First-principles data

We ran RPBE on Sc5AlN6 in P2/m (remark: doubtful: the gap is so narrow that the bands may be inverted) and found that its conduction-band effective mass is 0.24 m_0. We ran vdW-DF-cx on H₂SO₃ in #1 and found that its conduction-band effective mass is 1.59 m_0. We ran DFT-PBEsol on Ag3AsS3 in R3c and found that its conduction-band effective mass is 0.45 m_0. We ran DFT (LDA) on PbBr₂ in #136 (remark: doubtful) and found that its conduction-band effective mass is 0.46 m_0. We ran DFT-r2SCAN on TaNbO₅ in #26 (biaxial ε_∥ = -2.25%, (001) plane) and found that its conduction-band effective mass is 0.77 m_0. We ran DFT-PBEsol on In₂GaAl₂P₅ in #160 (biaxial ε_∥ = +0.5%, (101̄0) plane) and found that its conduction-band effective mass is 0.13 m_0. When InAlO₃ in #12 (+4.5% uniaxial strain parallel to [001]) is calculated with DFT-PBEsol, the conduction-band effective mass is 0.28 m_0. We ran DFT-r2SCAN on ordered AlP₀.₆As₀.₄ in #160 and found that its conduction-band effective mass is 0.33 m_0. We ran DFT-PBE on Zn₂GeSiN₄ in #7 (biaxial ε_∥ = -0.5%, (100) plane) and found that its conduction-band effective mass is 0.25 m_0. When Sr₂BiTaO₆ in #25 (under 6 GPa) is calculated with DFT-PBEsol, the conduction-band effective mass is 1.28 m_0. When GaAlN2 in Cm is calculated with DFT-PBE, the conduction-band effective mass is 0.23 m_0. When ordered Ga₀.₇₅Al₀.₂₅N in #166 (biaxial ε_∥ = +0.75%, (0001) plane) is calculated with PBE+D4, the conduction-band effective mass is 0.25 m_0. When Sc₅In₂N₇ in #12 (-2.25% biaxial (001) strain at constant perpendicular cell length) is calculated with DFT-r2SCAN, the conduction-band effective mass is 0.41 m_0. We ran DFT-PBEsol on K4CuAgP2 in C2/m (+0.5% biaxial strain in the (100) plane) and found that its conduction-band effective mass is 0.38 m_0. We ran DFT-r2SCAN on pyrite-type MgTe₂ in #205 (+3% biaxial (111) strain at constant perpendicular cell length) (remark: doubtful) and found that its conduction-band effective mass is 0.65 m_0. When Li₄SiGeO₆ in #8 (-1.2% uniaxial strain parallel to [001]) is calculated with DFT-PBEsol, the conduction-band effective mass is 0.57 m_0. We ran DFT-PBEsol on 2H-CuInO₂ (+1% uniaxial strain parallel to [0001]) (remark: doubtful: the gap is so narrow that the bands may be inverted) and found that its conduction-band effective mass is 0.47 m_0. When Na3BiSbCl9 in P3m1 is calculated with RPBE, the conduction-band effective mass is 0.97 m_0. We ran DFT-PBE on Sn2GeSiO8 in Pm (+1.5% biaxial strain in the (001) plane, other dimensions held) and found that its conduction-band effective mass is 0.20 m_0. We ran DFT-PBEsol on Ga3AlO6 in Cm (+1.5% shear strain between [100] and [010]) and found that its conduction-band effective mass is 0.26 m_0. When KInTe₂ in #140 (biaxial ε_∥ = +3%, (110) plane) is calculated with DFT-PBE, the conduction-band effective mass is 0.34 m_0. When CsHSO₄ in #14 (-1.5% biaxial (100) strain at constant perpendicular cell length) is calculated with DFT-PBE, the conduction-band effective mass is 0.50 m_0. We ran DFT-PBEsol on GeSi3O8 in Fmm2 and found that its conduction-band effective mass is 0.62 m_0. We ran DFT-r2SCAN on cubic BaZrO3 in Pm-3m (+3% biaxial strain in the (001) plane, other dimensions held) and found that its conduction-band effective mass is 0.54 m_0.